{"formula": "Ge2BiSbTeSe4", "sg": "No. 8", "xc": "GGA-PBEsol", "ΔHf [eV/atom]": -0.21}
{"formula": "Ti2CoCuSb2(11-20)", "sg": "No. 160", "case": "6.3 Å slab", "xc": "r²SCAN", "DOS within ~0.2 eV of EF [states/eV per atom]": 0.693}
{"formula": "ZnCd4HgS6", "sg": "No. 6", "xc": "Stillinger-Weber (force field)", "atomic volume [A^3/atom]": 24.0}
{"formula": "BTO (BaTiO3)", "sg": "No. 6", "case": "neutral vacant O site (Va_O) (next to 2 Ti), 30-atom supercell", "xc": "GGA-PBEsol", "remark": "doubtful: the cells may differ in a second way, such as a distortion that only some of them made, so their differences needn't come from the stated change", "mean radial shift ⟨Δr⟩ of the defect's first neighbours (negative if inward) [Å]": 0.138, "maximum host-atom displacement [Å]": 0.196}
{"formula": "VMoS2Se2", "sg": "No. 156", "case": "neutral vacant Mo site (Va_Mo), 24-atom supercell", "xc": "LDA", "DOS within ~0.4 eV of EF [states/eV per atom]": 0.678, "spin polarisation in the vicinity of the Fermi level [%]": -2.59, "net magnetic moment of the simulation cell (spin only) [μ_B]": 1.319, "maximum local spin moment [μ_B]": 0.310}
{"formula": "Na2Cd3S4", "sg": "No. 215", "case": "Pt replacing Na (Pt_Na) (site 2 of 2), 1 out of 8", "xc": "GGA-PBEsol", "calculated largest energy gap near the Fermi level [eV]": 0.442, "calculated energy of the lowest unoccupied state relative to the highest occupied state [eV]": 0.000}
{"formula": "HfWN2", "sg": "No. 187", "case": "C replacing N (C_N), 1 out of 18", "xc": "WC", "DOS within ~0.4 eV of EF [states/eV per atom]": 0.327}
{"formula": "dicalcium nitride (Ca2N)", "sg": "No. 166", "case": "(11-20) face, 5.3 Å slab", "xc": "GGA-PBEsol", "DOS within ~0.2 eV of EF [states/eV per atom]": 0.613}
{"formula": "CoNbO4(100)", "sg": "No. 12", "case": "11.5 Å slab", "xc": "PBEsol+U", "remark": "doubtful: it includes the strain energy of another functional's geometry", "E_surf [J m-2]": 1.55}
{"formula": "Ge5Si2C(11-20)", "sg": "No. 156", "case": "7.5 Å slab", "xc": "LDA", "E_vac − E_VBM [eV]": 4.75}
{"formula": "NiTi", "case": "(010)-cut slab, thickness ≈ 10 Å", "xc": "GGA-PBEsol", "unit cell dimension a [Å]": 2.875, "lattice constant b [Å]": 4.759, "average nearest-neighbor distance [Å]": 2.434, "geometric thickness (center to center of the outermost atoms) [Å]": 7.820}
{"formula": "ordered Ba0.5Ca0.5Si2", "sg": "No. 20", "xc": "PET-MAD-S 1.6 (machine-learned potential)", "atomic volume [A^3/atom]": 23.3}
{"formula": "ordered Ge0.25Sn0.25Si0.5O2", "sg": "No. 47", "xc": "rigid-ion Morse (force field)", "atomic volume [A^3/atom]": 9.5}
{"formula": "Ga3PAs2(010)", "sg": "No. 44", "case": "17.8 Å slab", "xc": "HSE06@PBE", "E_vac − E_VBM [eV]": 5.35}
{"formula": "Bi4SbAs3Se6Te6", "sg": "No. 6", "xc": "PET-OMat-S+D3(BJ) (machine-learned potential)", "bulk modulus B [GPa]": 39}
{"formula": "V2TaMoC4", "sg": "No. 12", "case": "neutral vacant Mo site (Va_Mo), 32-atom supercell, elemental reference states", "xc": "GGA-PBEsol", "formation energy E_f [eV]": 3.17}